Simulation summary

formula & space group & system & method & remark & result \\
\hline
ordered Ba0.5Sr1.5MgAs2 & Cm & [001] axis strained uniaxially by +0.75% & r2SCAN & without LO-TO splitting & highest-frequency Γ mode without LO–TO splitting 276 1/cm \\
HfZr2GeO8 & I-42m & - & r2SCAN & - & mean clamped-ion dielectric constant 4.693; n_avg (long-wavelength limit, mean over directions) 2.166; birefringence (ne − no) -0.092 \\
YRu2Ge2 & I4/mmm & - & HSE06 & without LO-TO splitting & highest-frequency Γ mode without LO–TO splitting 306 1/cm \\
ordered Cs0.5Li0.5I & Immm & - & AK13 & doubtful & harmonic average of the effective mass of holes over crystal directions 1.469 m0 \\